Computed values

| formula | case | method | remark | vertical CTL (0 → +1) referenced to the VBM of a-Y2O3 [eV] | E_relax after vertical transition (0 → +1) [eV] | 1D configuration coordinate offset ΔQ, charge states +1/0 [amu^½ Å] |
|---|---|---|---|---|---|---|
| extra H atom at an interstitial site near the amorphous Y2O3/amorphous SiO2 interface | 3.7 Å into the amorphous Y2O3 from interface 1, bonded to 1 O at charge +1, bonded to 3 Y at charge -1 | HSE06 | one site in one model; a metastable level; includes a wider rearrangement of the stack; the H stays a proton, with its electrons on the stack's own atoms; its depth differs with its charge; this method missed its lab check; includes rebonding | 2.13 | 2.31 | 17.8 |